First-principles data

1. a free-standing (100) film of 3 cation layers cut from tetragonal (P42/nmc) Hf0.5Zr0.5O2, indexed on a 3.6 × 3.6 × 5.2 Å cell, Hf and Zr in alternate planes, bare: r²SCAN+rVV10 (remark: not checked against measurements; the film left that phase as it relaxed, and what it became depends on the search) surface excess stress per side of the slab, parallel to the 5.18 Å cell axis (negative if compressive) 0.43 N/m, excess stress per surface transverse to the 5.18 Å cell edge (positive values tensile) 3.86 N/m, magnitude of the shear component of the excess stress per face along the 5.18 Å axis 0.08 N/m